Task: estimate the r2SCAN result for scheelite-type neodymium arsenate.
Answer: compression modulus 149 GPa

Q: What does r2SCAN give for Fe₂Ni₅ [C2/c, No. 15]?
A: The compression modulus is 199 GPa.